DFT results

formula  case  theory  remark  result
OH-covered a-SiO2 with 4.1 OH nm⁻²  reaction O-H* + O-SiH2(NEt2)* → (O)2SiH2* + HNEt2 (later ligand exchange; following O-H* + SiH2(NEt2)2 → O-SiH2(NEt2)* + HNEt2; the grafted Si is bonded to one O of the surface), periodic surface cell, 1.45 nm²  transition-state theory on ωB97M-V//r²SCAN+rVV10  r2SCAN+rVV10 missed its lab check on barriers; may be largely strain; one patch of a glass that a learned potential made  log10(k/s⁻¹) at 100 °C 4.9; log10(k/s⁻¹) at 200 °C 6.5; log10(k/s⁻¹) at 300 °C 7.5; log10(k/s⁻¹) at 400 °C 8.2
otherwise clean Si(001)-2×1 with an in-plane strain of +3.0%  reaction GeH3* → GeH2* + H* (decomposition of an adsorbed fragment; the group's H moves to a surface Si atom that is two bonds from its site, and its Ge atom bonds to a surface Si atom that is bonded to its site) at the two atoms of one dimer (Si-GeH3 and Si-H), periodic surface cell, 2.51 nm²  transition-state theory on rev-vdW-DF2//r²SCAN+rVV10  r2SCAN+rVV10 missed its lab check on barriers; a bare dimer is flat rather than buckled in some state; on this stretched face a flat dimer may be lower; the path was followed in a higher electronic state  log10(k/s⁻¹) at 400 °C 8.2; log10(k/s⁻¹) at 600 °C 9.1; log10(k/s⁻¹) at 800 °C 9.7; log10(k/s⁻¹) at 1000 °C 10.1
otherwise uncovered Si(001)-2×1 surface, one Ge atom buried just below the reacting site  reaction SiH3* → SiH2* + H* (decomposition of an adsorbed fragment; the group's H moves to a surface Si atom that is three or more bonds from its site, and its Si atom bonds to a surface Si atom that is bonded to its site) at the two atoms of one dimer (Si-SiH3 and Si-H), periodic surface cell, 2.36 nm²  transition-state theory on RPBE//r²SCAN+rVV10  r2SCAN+rVV10 missed its lab check on barriers; a bare dimer is flat rather than buckled in some state; a spin crossing wasn't calculated; a structure isn't fully relaxed  log10(k/s⁻¹) at 400 °C 4.2; log10(k/s⁻¹) at 600 °C 6.1; log10(k/s⁻¹) at 800 °C 7.3; log10(k/s⁻¹) at 1000 °C 8.1